First-principles data

Ti6In2N (space group Fm-3m) / r2SCAN / electronic density of states near the Fermi level (within about 0.2 eV): 1.363 states/eV per atom
Mn<sub>2</sub>Fe<sub>4</sub>Al<sub>5</sub>Sn (space group #44) / r2SCAN / mean atomic volume: 16 Å³ per atom